[r²SCAN] InGaZnO4 quenched into the amorphous state at 3 K ps⁻¹, Ga atom (bonded to 5 O; to 4 O without the defect; 3.25 Å from the defect) at an O vacancy holding one H (charge -1; as H on metal; the missing O was bonded to 2 In and 1 Zn; nearest metals Zn at 1.4 Å, Ga at 1.5 Å, In at 2.4 Å, Zn at 2.9 Å and Zn at 3.5 Å) (remark: not checked against measurements; a learned potential made the glass; metals trap two of the electrons, and in HSE06 such forms are almost never as stable as charge +1; without the cell's charged background, about 0.2 eV higher per unit of positive charge; with the core hole its sign may differ): Ga 1s XPS binding energy shift (initial-state approximation) referenced to the mean of all Ga sites in the defect-free film = 0.21 eV, initial-state ΔBE(Ga 1s) vs. the same atom without the defect = 0.21 eV